DFT results

B2GP-PLYP-D3(BJ)//ωB97X-D3(BJ) gives the gas-phase dissociation SnMe2(NMe2) → SnMe(NMe2) + CH3 (remark: not checked against measurements) a D_0 of 1.11 eV. HSE06 on r²SCAN geometries predicts that an O atom (neighbours Ga at 1.79 Å (which has 3 O), Zn at 1.91 Å (4 O), Zn at 2.07 Å (4 O); 1.72 Å from the defect) at an O vacancy holding one H (charge 0; as H on metal; the missing O was bonded to 2 Ga and 1 Zn; nearest metals Zn at 1.6 Å, Ga at 1.9 Å, Ga at 2.2 Å, Zn at 3.3 Å and Zn at 3.6 Å) in amorphous gallium zinc oxide with an atomic Ga:Zn ratio of 2:1 (remark: a learned potential made the glass; this form is never the stable one in HSE06) has a N_s↑ − N_s↓ in the atom's PAW sphere of 0.004 electrons and a p-electron spin moment of the atom within its PAW sphere of 0.095 electrons. a collision-limit estimate on CCSD(T)//PBE0-D3(BJ) gives the gas-phase reaction Ir(Me-amd)(CO)2 → Ir(Me-amd)(CO) + CO (Me-amd: N,N'-dimethylacetamidinato) (remark: not checked against measurements) a log10 of the upper-bound first-order rate constant (s⁻¹) in the high-pressure limit at 200 °C of -11.4, a log10 of the upper-bound first-order rate constant (s⁻¹) in the high-pressure limit at 300 °C of -6.2 and a log10 of the upper-bound first-order rate constant (s⁻¹) in the high-pressure limit at 400 °C of -2.5. scalar-relativistic MP2 predicts that an isolated neutral Ca–Lu atom pair (lowest state found, head-on (180° c.m. scattering), c.m. energies) (remark: not checked against measurements; less sure, as one determinant describes the pair poorly) has a closest-approach distance at 3 eV of 2.184 Å. PBEsol + dilute-defect thermodynamics gives antisite W on the Al sublattice (W_Al) in Al5W in P6322 (site symmetry 3.2, mult. 2, lowest found of this type) (remark: not checked against measurements) an effective defect formation energy E_f,eff from the local Arrhenius slope of concentration at 300 °C, stoichiometric compound of 1.53 eV, an effective formation energy at 300 °C with 0.2 at.% excess Al of 3.01 eV and an effective formation energy at 300 °C with 0.2 at.% excess W of -0.01 eV. harmonic transition-state theory on r²SCAN+rVV10//rev-vdW-DF2 gives the reaction CHNC(CH3)NC* → CNC(CH3)NC* + H* on Ru(10-15) (remark: the same calculation in rev-vdW-DF2 missed its lab check on barriers) a log₁₀ of the forward rate constant k_f (s⁻¹) at 200 °C of 9.7, a log₁₀ of the forward rate constant k_f (s⁻¹) at 300 °C of 10.5, a log₁₀ of the forward rate constant k_f (s⁻¹) at 400 °C of 11.1 and a log10(k_rev/s⁻¹) at 300 °C, per site at unit coverages of 4.3. r²SCAN gives a Ga atom (bonded to 4 O; 3.77 Å from the defect) at interstitial H (charge -1; as H on metal; nearest metals In at 1.8 Å, Zn at 2.0 Å, In at 2.8 Å, Ga at 2.9 Å and Zn at 3.2 Å) in amorphous In-Ga-Zn oxide (In:Ga:Zn = 1:3:2) (remark: not checked against measurements; a learned potential made the glass; usually not the lowest form at this charge; without the cell's charged background, about 0.2 eV higher per unit of positive charge; with the core hole its sign may differ) an initial-state chemical shift of the Ga 1s binding energy from its mean in the defect-free film of 0.11 eV and an initial-state chemical shift of the Ga 1s XPS binding energy from the same atom's defect-free value of 0.01 eV. r²SCAN predicts that bcc W(110) under a thin melt-quenched TiN layer (layer of 44 atoms per nm², mean of 2 samples, 114 Å² surface cell) (remark: a learned potential made the layer) has a d_W-N (mean, added atom–substrate bonds) of 2.15 Å and a d_W-Ti (mean, added atom–substrate bonds) of 3.03 Å. HSE06 (relaxed in HSE06) gives low-density amorphous InGaZnO4 (mass density 4.75 g/cm³) containing an H_i defect (mean value over the sites) (remark: a learned potential made the glass; not checked against measurements; leaves out levels buried in the valence band, so may be too shallow; some of its traps are shallow in r2SCAN, and may ionise in a larger cell) a filled Kohn-Sham defect level relative to the conduction band minimum (charge -1, as a hydroxyl beside two trapped electrons) of -1.05 eV. r²SCAN+rVV10 gives the reaction OH(surface) + HBr(g) → Br(surface) + H2O(g) on rearranged hydroxyl-terminated (OH) hexagonal La2O3(0001) slab in which Br atoms replace 5.0 OH groups per nm² (1.20 nm² surface cell) (remark: not checked against measurements; a rebuilt layer, which a real surface needn't reach) a mean reaction energy between zero coverage and this coverage of -0.93 eV and an average ΔE of reaction over the coverage range from 2.5 per nm² to the present coverage of -0.61 eV. r²SCAN gives Zn-Hf co-doped wurtzite GaN with 16.7% Zn and 16.7% Hf on the cation sites ((0001) thin film under +2% biaxial strain, one quasirandom Ga32Zn8Hf8N48 supercell, monodomain state) (remark: the same calculation in r2SCAN+rVV10 missed its lab check) a piezoelectric strain coefficient d33,f of a clamped thin film, normal to the film plane of 9.01 pm/V. r²SCAN+rVV10 gives a shorted capacitor of polar (Pca21) Hf0.5Zr0.5O2 (001) between Si-ended CoSi2(001) electrodes (12 cation planes thick, ordered alloy, fluorite-type CoSi2 strained to fit the film, abrupt single-domain model, polarization counted from cubic fluorite, at the interface that the polarization points away from) (remark: not checked against measurements; the electrode is strained by up to 5.1%) a N_contacts/A for O(film)–Si(electrode) of 7.6 per nm², a minimum distance between O in the film and Si in the electrode of 1.68 Å, an interatomic distance averaged over O(film)···Si(electrode) contacts of 1.68 Å, a N_contacts/A for Zr(film)–Si(electrode) of 11.4 per nm², a minimum distance between Zr in the film and Si in the electrode of 3.16 Å and an interatomic distance averaged over Zr(film)···Si(electrode) contacts of 3.31 Å. TASK predicts that C on O's site near the interface of amorphous SiO2 on amorphous InGaZnO4 (model 2) (depth in a-SiO2 = 1.7 Å, relative to interface 1) (remark: one site in one model; shallow levels aren't counted) has a most stable defect charge state with the Fermi energy at the amorphous InGaZnO4 valence-band edge of 2 e and a stable defect charge for the Fermi level at the bottom of the conduction band of amorphous InGaZnO4 of 0.00 e. GGA-PBEsol predicts that Ir di-vacancy in Ir in Fm-3m (remark: the same calculation in r2SCAN missed its lab check on diffusion in compounds, but not in pure metals) has an E_form of 3.77 eV. ωB97M-V//ωB97X-D3(BJ) predicts that the gas-phase dissociation BaMe → Ba + CH3 (remark: not checked against measurements) has a D_0 of 1.70 eV. r²SCAN with semicore states gives an O atom (bonded to 2 In and 1 Ga at 1.83 to 2.14 Å) in amorphous multicomponent oxide with In, Ga and Zn cations in a mole ratio of 4:2:3 (quenched sample no. 4, free of defects) (remark: such values missed their lab check; a learned potential made the glass) a ¹⁷O QCC (C_Q) of 4.89 MHz. ωB97M-V//ωB97X-D3(BJ) gives gaseous TiCl2(OH) (name: dichloro(hydroxo)titanium) (remark: a structure keeps a stray imaginary mode) a Ti 3d contribution to the orbital occupied by the extra electron at the optimized anion geometry of 85 %, a Cl 3p contribution to the orbital occupied by the extra electron at the optimized anion geometry of 9 %, a fraction of the relaxed anion's excess-electron orbital outside the occupied free-atom shells of 6 % and an RMS orbital radius of the additional electron in the relaxed negative ion of 1.2 Å. ωB97X-D3(BJ) predicts that gaseous HfF2Cl⁻ (singlet, anion of: chlorodifluorohafnium) has a mode 1 harmonic frequency (6 modes sorted low to high) of 65 cm-1, a mode 2 harmonic frequency (6 modes sorted low to high) of 87 cm-1, a mode 3 harmonic frequency (6 modes sorted low to high) of 113 cm-1, a mode 4 harmonic frequency (6 modes sorted low to high) of 316 cm-1, a mode 5 harmonic frequency (6 modes sorted low to high) of 576 cm-1 and a mode 6 harmonic frequency (6 modes sorted low to high) of 584 cm-1. r²SCAN+rVV10 gives the etch step (*Ge)(*Si)(*SiCl)GeCl + HCl(g) → (*Ge)(*SiCl)GeCl2 + *SiH (HCl breaking the Ge-Si back bond) on dimerized Si0.5Ge0.5(100)-(2×1) with all dimer atoms singly capped by chlorine (at the Ge that starts bonded to Cl at 2.16, Si at 2.41, Si at 2.47 and Ge at 2.44 Å, whose 2.41 Å bond breaks, 1.22 nm² cell) (remark: this method missed its lab check on barriers; a higher saddle may lie on the way; a lower path may exist; one random arrangement of the alloy; other bonds change too; the product probably lies well above its usual form) an energy barrier for the reverse reaction of 0.84 eV. PBEsol ΔSCF on r²SCAN+rVV10 geometries gives a surface O atom (bonded to Si, and to Al of the adsorbate; 2.1 Å below the adsorbate-free surface's top heavy atom) beside reacted AlMe2Cl (split into CH3AlCl (on O) and CH3 (on Si)) on F/a-SiO2 at 4.1 F atoms nm⁻² (coverage 0.69 × 10¹⁴ cm⁻²) (remark: its lab check passed, but had no case like this; one small patch, and a learned potential made the glass; the surface is metastable, as it has a lower form; other products may be lower) an E_B(O 1s) (adsorbate-free surface E_vac = 0, calibrated to one experimental line) of 537.37 eV and a ΔE_B(O 1s) relative to the substrate line of -1.40 eV. RPBE at r²SCAN's lattice predicts that antisite N on the Si sublattice (N_Si) in β-Si3N4 in P63/m (charge -1, C1 symmetry, local vibrational mode: the 2nd highest of 2 found about its light atoms, mostly of atoms other than the defect's N, in a phonon gap) (remark: its lab check passed, but had no case like this; the defect has a further local mode, which wasn't calculated) has a harmonic frequency ω of 798 cm-1. a collision-limit estimate on ωB97M-V//PBE0-D3(BJ) predicts that the gas-phase reaction PdMe2(PMe3)2 → PdMe(PMe3)2 + Me (remark: not checked against measurements) has a log10 of the upper-bound first-order rate constant (s⁻¹) in the high-pressure limit at 200 °C of -6.0, a log10 of the upper-bound first-order rate constant (s⁻¹) in the high-pressure limit at 300 °C of -1.6 and a log10 of the upper-bound first-order rate constant (s⁻¹) in the high-pressure limit at 400 °C of 1.5. rev-vdW-DF2 gives SiHI2* ⟶ SiI2* + H* at the Si-terminated (011) facet of IrSi (lattice constants b < a < c) (remark: this method missed its lab check) an E_TS − E_IS, with the adsorbed reactant as initial state of 0.46 eV. r²SCAN-D4//ωB97X-D3(BJ) predicts that the gas-phase ion-pair formation e⁻ + GeMeI3 → GeMeI2⁺ + I⁻ + e⁻ (remark: not checked against measurements) has a thermochemical reaction threshold ΔE(0 K) of 6.77 eV. rev-vdW-DF2 gives inward diffusion of C at the Co/Si-terminated CoSi(100) surface (1.3 C atoms/nm², from its most stable site on the surface to that up to 2.15 Å deep) (remark: not checked against measurements) a ZPE-uncorrected overall barrier of 0.64 eV, a ΔE_ZPE (transition state minus initial state) of -0.03 eV and a prefactor of the rate constant at 300 °C of 7.2e+12 s⁻¹. r²SCAN predicts that a pair made of interstitial C and the H interstitial (C_i–H_i) in 4H-SiC in P63mc (4H polytype, charge 0, Cs symmetry, local vibrational mode: the 5th highest of 7, mostly of atoms other than the defect's H and C) has a Δω_harm (¹²C→¹³C at defect C) of -1.7 cm-1 and a harmonic isotopic shift Δν relative to ¹²C on ¹³C labeling of a single site 1.40 Å from the C of the defect of -28.0 cm-1. rev-vdW-DF2 gives RuO4 adsorbate on the clean (110) surface of tantalum (coverage 0.81 per nm², reacted: split into RuO (on Ta) and 3 × O (on Ta), 3 Ru-O bonds opened) (remark: the same calculation in r2SCAN+rVV10 missed its lab check) a ΔE_ads, reactive, from the gas phase (exothermic < 0) of -15.06 eV. ωB97M-V without VV10//ωB97X-D3(BJ) gives gaseous LuMe3 (name: trimethyllutetium) a dipole moment μ of 2.94 D. HSE06 ΔSCF predicts that an added C atom (bonded to 1 C at 1.47 Å and 3 Si at 1.70 to 2.06 Å; 6.5 Å into the 4H-SiC from the interface) at interstitial C (charge -2; 6.5 Å into the 4H-SiC from the interface) in a stack of SiO2/4H-SiC(11-20) interface (remark: atoms' shifts narrowly missed their lab check; one small model of the interface) has a C 1s XPS chemical shift from the mean binding energy in the defect-free 4H-SiC interior of -2.76 eV. PBE0-D3(BJ)/SMD//B3LYP-D4 gives silicon–nitrogen bond rupture in a cluster model of polysilazane or hydrogen-rich nitride, SiH2(NH2)-NHSiH3, on reaction with the HF2⁻ anion in aqueous media (microsolvated by 3 extra waters, 1 mol/L etchant, associative route) (remark: this method missed its lab check) a Gibbs energy ΔG at 25 °C of the third intermediate (an adduct) referenced to infinitely separated reactants of -2.0 kJ/mol and a ΔG_PC relative to isolated reactants (T = 25 °C) of -40.8 kJ/mol. r²SCAN with HSE06 band edges predicts that Ir replacing Al (Ir_Al) in InAl7N8 in Cm (ordered-alloy cell, site 4b, N coordination number 4, mean interatomic distance to these N atoms 1.90 Å) has a zero-phonon transition energy for electron capture by the q = +1 defect of 2.31 eV, an E_rel (e⁻ capture at q = +1) of 0.59 eV, a ⟨ħω⟩ (e⁻ capture, initial q = +1) of 82 meV, a lower bound on the Huang–Rhys factor S for electron capture in charge state +1 of 7.3, a classical electron capture barrier for charge state +1 of 1.23 eV and a PL band width W(300 K) for electron capture by the +1 state of 0.54 eV. r²SCAN on HSE06 geometries predicts that a pair made of a substitutional Pt atom and the O interstitial (Pt_Si–O_i) in c-Si (charge -1, spin 1/2, about Cs symmetry, nucleus: Si with 4 Si at 2.32 to 2.37 Å, 3.86 Å from the atom with the most spin, mean of 2 alike) (remark: sensitive to the k-mesh; the isotropic part lacks core polarization) has a ²⁹Si a_iso of -28.3 MHz and a ²⁹Si anisotropic hyperfine parameter b (with A∥ = a + 2b) of -3.06 MHz.